DFT results

Q: What does r2SCAN give for SrPdP [I41md]?
A: The distance between the nearest palladium and phosphorus atoms is 2.41 Å and the distance between the nearest strontium and palladium atoms is 3.20 Å.

Task: estimate the r2SCAN result for Mg2CoIrGe2 [Ibam].
Answer: distance between the nearest cobalt and germanium atoms 2.39 Å, distance between the nearest iridium and germanium atoms 2.51 Å and distance between the nearest magnesium and germanium atoms 2.76 Å

Q: What does r2SCAN give for TlSc2F7 [Cmmm]?
A: The distance between the nearest scandium and fluorine atoms is 2.04 Å and the distance between the nearest thallium and fluorine atoms is 2.86 Å.

Task: estimate the r2SCAN result for Zr6NbIn [Pm-3].
Answer: Zr–Zr nearest-neighbor distance 2.79 Å, distance between the nearest zirconium and niobium atoms 3.14 Å and distance between the nearest zirconium and indium atoms 3.15 Å

Task: estimate the r²SCAN+rVV10 result for LiTl2YBr6 [#14].
Answer: distance between the nearest lithium and bromine atoms 2.71 Å, distance between the nearest yttrium and bromine atoms 2.78 Å and distance between the nearest thallium and bromine atoms 3.30 Å

Q: What does r2SCAN give for BaCa2Ag2 [#11]?
A: The Ag–Ag nearest-neighbor distance is 2.99 Å, the distance between the nearest calcium and silver atoms is 3.04 Å and the distance between the nearest barium and silver atoms is 3.32 Å.

Q: What does r2SCAN give for Y2Pd4Al3 [#64]?
A: The distance between the nearest palladium and aluminum atoms is 2.54 Å and the distance between the nearest yttrium and palladium atoms is 2.98 Å.

Task: estimate the r2SCAN result for TiO2 [#139].
Answer: distance between the nearest titanium and oxygen atoms 1.80 Å

Task: estimate the r²SCAN+rVV10 result for Cs2Zn5(HPO4)6·4H2O [#2].
Answer: distance between the nearest hydrogen and oxygen atoms 0.97 Å, distance between the nearest phosphorus and oxygen atoms 1.50 Å, distance between the nearest zinc and oxygen atoms 1.92 Å and distance between the nearest cesium and oxygen atoms 3.04 Å

Task: estimate the r2SCAN result for SrCo2Si2 [#63].
Answer: distance between the nearest cobalt and silicon atoms 2.22 Å and distance between the nearest strontium and cobalt atoms 3.17 Å

Task: estimate the r2SCAN result for Sr3GaTi2O9 [#164].
Answer: distance between the nearest titanium and oxygen atoms 1.92 Å, distance between the nearest gallium and oxygen atoms 1.96 Å and distance between the nearest strontium and oxygen atoms 2.76 Å

Task: estimate the r²SCAN+rVV10 result for Cs3Ag2PuCl8 [#12].
Answer: distance between the nearest silver and chlorine atoms 2.39 Å, distance between the nearest plutonium and chlorine atoms 2.68 Å and distance between the nearest cesium and chlorine atoms 3.22 Å

Task: estimate the r²SCAN+rVV10 result for Ca6RhPd [#12].
Answer: distance between the nearest calcium and rhodium atoms 2.76 Å and distance between the nearest calcium and palladium atoms 2.84 Å

Task: estimate the r²SCAN+rVV10 result for NaUSb2S6 [#146].
Answer: distance between the nearest antimony and sulfur atoms 2.56 Å, distance between the nearest uranium and sulfur atoms 2.63 Å and distance between the nearest sodium and sulfur atoms 2.74 Å

Q: What does r2SCAN give for La3LuZr4O14 [#166]?
A: The distance between the nearest zirconium and oxygen atoms is 2.10 Å, the distance between the nearest lutetium and oxygen atoms is 2.17 Å and the distance between the nearest lanthanum and oxygen atoms is 2.37 Å.

Q: What does r²SCAN+rVV10 give for Cs2PtBr3Cl [#38]?
A: The distance between the nearest platinum and chlorine atoms is 2.33 Å, the distance between the nearest platinum and bromine atoms is 2.44 Å and the distance between the nearest cesium and chlorine atoms is 3.49 Å.

Task: estimate the r2SCAN result for SrPd2Al2 [I4/mmm].
Answer: distance between the nearest palladium and aluminum atoms 2.53 Å and distance between the nearest strontium and palladium atoms 3.31 Å

Task: estimate the r2SCAN result for Y8MnIn3 [#186].
Answer: distance between the nearest yttrium and manganese atoms 2.94 Å and distance between the nearest yttrium and indium atoms 3.08 Å

Q: What does r2SCAN give for Sr6Sn2O [#14]?
A: The distance between the nearest strontium and oxygen atoms is 2.59 Å and the distance between the nearest strontium and tin atoms is 3.40 Å.

Task: estimate the r2SCAN result for CaZr2S4 [Cmcm].
Answer: distance between the nearest zirconium and sulfur atoms 2.54 Å and distance between the nearest calcium and sulfur atoms 2.79 Å

Task: estimate the r2SCAN result for Hf3NbSn2C2 [#156].
Answer: distance between the nearest niobium and carbon atoms 2.25 Å, distance between the nearest hafnium and carbon atoms 2.26 Å, distance between the nearest niobium and tin atoms 2.98 Å and distance between the nearest hafnium and tin atoms 3.05 Å

Q: What does r2SCAN give for CoPd2Ag [#166]?
A: The distance between the nearest cobalt and palladium atoms is 2.60 Å and the Ag–Ag nearest-neighbor distance is 2.76 Å.

Task: estimate the r²SCAN+U result for Sr2CrVO6 [#225].
Answer: distance between the nearest vanadium and oxygen atoms 1.88 Å, distance between the nearest chromium and oxygen atoms 1.96 Å and distance between the nearest strontium and oxygen atoms 2.72 Å

Task: estimate the r²SCAN+U result for PbCrF5 [#15].
Answer: distance between the nearest chromium and fluorine atoms 1.88 Å and distance between the nearest lead and fluorine atoms 2.38 Å

Task: estimate the r2SCAN result for CaLa3Rh [Pm-3m].
Answer: distance between the nearest lanthanum and rhodium atoms 2.86 Å and distance between the nearest calcium and lanthanum atoms 4.04 Å

Task: estimate the r2SCAN result for GeNb4Se8 [#194].
Answer: distance between the nearest niobium and selenium atoms 2.57 Å and distance between the nearest germanium and selenium atoms 2.77 Å

Task: estimate the r2SCAN result for Sr2Cu3AuGa4 [#115].
Answer: distance between the nearest copper and gallium atoms 2.52 Å, distance between the nearest gold and gallium atoms 2.56 Å and distance between the nearest strontium and gallium atoms 3.30 Å

Q: What does r2SCAN give for CaPt3In2 [#191]?
A: The distance between the nearest platinum and indium atoms is 2.71 Å and the distance between the nearest calcium and indium atoms is 3.31 Å.

Q: What does r2SCAN give for AgGa9Al2 [#12]?
A: The distance between the nearest silver and aluminum atoms is 2.70 Å, the Ga–Ga nearest-neighbor distance is 2.70 Å and the distance between the nearest silver and gallium atoms is 2.71 Å.

Q: What does r2SCAN give for double perovskite Sr2ZnUO6?
A: The distance between the nearest uranium and oxygen atoms is 2.08 Å, the distance between the nearest zinc and oxygen atoms is 2.11 Å and the distance between the nearest strontium and oxygen atoms is 2.52 Å.

Task: estimate the r2SCAN result for HfZrB4 [P6/mmm].
Answer: B–B nearest-neighbor distance 1.82 Å, distance between the nearest hafnium and boron atoms 2.51 Å and distance between the nearest zirconium and boron atoms 2.55 Å

Q: What does r2SCAN give for Sr3Mg3Ga2 [Pnma]?
A: The distance between the nearest magnesium and gallium atoms is 2.83 Å, the distance between the nearest strontium and gallium atoms is 3.37 Å and the distance between the nearest strontium and magnesium atoms is 3.38 Å.